First-principles data

- Pt2CdZn [Pmmm]: r2SCAN ΔH_f -0.49 eV atom⁻¹